[LDA] rock-salt TiC in Fm-3m, (001) surface, 8.7 Å film (remark: doubtful: it includes the strain energy of another functional's geometry): surface energy σ = 2.20 J/m2 [observed: TiC (Fm-3m): mean surface energy = 1.19 J/m² (face)]
[optB88-vdW] bcc Fe in Im-3m, (110) surface, 22.0 Å film (remark: doubtful: it includes the strain energy of another functional's geometry): surface energy σ = 2.81 J/m2 [observed: Fe (Im-3m): mean surface energy = 2.1 J/m² (generally measured just below the melting point)]
[LDA] (1 0 0)-oriented gallium antimonide surface in I4̄m2, film thickness 8.2 Å (remark: doubtful: it includes the strain energy of another functional's geometry): surface energy σ = 0.57 J/m2
[GGA-PBE] (0 1 0)-oriented silver sulfide surface in Cmcm, film thickness 7.4 Å: surface energy σ = 0.12 J/m2
[CHGNet 0.3.0 (machine-learned potential)] (1 1 0)-oriented FeRu surface in Pm3̄m, film thickness 10.5 Å: surface energy σ = 1.10 J/m2
[LDA] (1 1 0)-oriented InMg surface in P4/mmm, film thickness 18.3 Å (remark: doubtful: it includes the strain energy of another functional's geometry): surface energy σ = 0.70 J/m2
[GGA-PBEsol] (112̄0)-oriented AlAs₅GaIn₃ surface in R3m, film thickness 6.3 Å: surface energy σ = 0.62 J/m2
[GGA-PBEsol] FeB-type HfSi in Pnma, (100) surface, 10.3 Å film: surface energy σ = 2.71 J/m2
[RPBE+D3] (0 0 1)-oriented BIn₂ surface in Pnnm, film thickness 9.5 Å (remark: doubtful: it includes the strain energy of another functional's geometry): surface energy σ = 0.82 J/m2
[LDA] (1 1 0)-oriented MoSi₄W surface in Imma, film thickness 7.8 Å (remark: doubtful: it includes the strain energy of another functional's geometry): surface energy σ = 2.85 J/m2
[GGA-PBEsol] (0 0 1)-oriented lanthanum niobate surface in I4₁/a, film thickness 8.6 Å: surface energy σ = 0.73 J/m2
[GGA-PBE] OsRuAl4 in C2/m, (100) surface, 8.4 Å film: surface energy σ = 1.87 J/m2
[r²SCAN] (0 1 0)-oriented Fe₂O₅Sr₃ surface in Immm, film thickness 5.7 Å (remark: doubtful: it includes the strain energy of another functional's geometry): surface energy σ = 0.93 J/m2
[GGA-PBEsol] (0001)-oriented beta-silicon nitride surface in P6₃/m, film thickness 4.4 Å (remark: doubtful: it includes the strain energy of another functional's geometry): surface energy σ = 3.00 J/m2 [observed: Si3N4 (phase not stated): mean surface energy = 1.8 J/m² (clean powder)]
[GGA-PBEsol] (112̄0)-oriented CuO₂Zn surface in P3m1, film thickness 4.8 Å: surface energy σ = 0.96 J/m2
[LDA] (1 0 0)-oriented C38-type manganese aluminum germanide surface, film thickness 7.7 Å (remark: doubtful: it includes the strain energy of another functional's geometry): surface energy σ = 1.74 J/m2
[GGA-PBE] (112̄0)-oriented C₃Hf₄N surface in R3̄m, film thickness 4.9 Å (remark: doubtful: it includes the strain energy of another functional's geometry): surface energy σ = 3.69 J/m2
[MACE-MPA-0 (machine-learned potential)] (1 0 0)-oriented gallium(III) sulfide surface in Imm2, film thickness 9.1 Å: surface energy σ = 0.33 J/m2
[GGA-PBEsol] (112̄0)-oriented Ge₂NiPtTi₂ surface in R3m, film thickness 8.1 Å: surface energy σ = 2.23 J/m2
[PBE+D3(BJ)] (0 1 0)-oriented GeN₄SiSn surface in P2₁/m, film thickness 7.9 Å (remark: doubtful: it includes the strain energy of another functional's geometry): surface energy σ = 2.00 J/m2
[GGA-PBE] (1 0 0)-oriented T′-lanthanum cuprate surface in I4/mmm, film thickness 6.0 Å: surface energy σ = 0.95 J/m2
[MACE-MPA-0 (machine-learned potential)] AgAlO2 in P63/mmc, (11-20) surface, 7.2 Å film: surface energy σ = 1.09 J/m2
[r2SCAN+SOC] (112̄0)-oriented AsGaInSb surface in R3m, film thickness 8.5 Å (remark: doubtful: it includes the strain energy of another functional's geometry): surface energy σ = 0.35 J/m2
[r²SCAN] (1 0 0)-oriented Cu₅Pt surface in C2/m, film thickness 5.2 Å: surface energy σ = 1.74 J/m2